Simulation summary

Al7Ba2Ge (P-4m2)
functional: DFT (r2SCAN)
interband part of Im ε(ω) at a photon energy of 3 eV: 17
interband part of Im ε(ω) at a photon energy of 5 eV: 4.4

FeIrNi2 (Pmmn)
functional: DFT (r2SCAN)
interband part of Im ε(ω) at a photon energy of 3 eV: 19
interband part of Im ε(ω) at a photon energy of 5 eV: 6.3

Co4MnSc (F-43m)
functional: DFT (r2SCAN)
interband part of Im ε(ω) at a photon energy of 3 eV: 14
interband part of Im ε(ω) at a photon energy of 5 eV: 7.2

IrNi3Sc2Si4 (P-4m2)
functional: DFT (r2SCAN)
interband part of Im ε(ω) at a photon energy of 3 eV: 14
interband part of Im ε(ω) at a photon energy of 5 eV: 8.3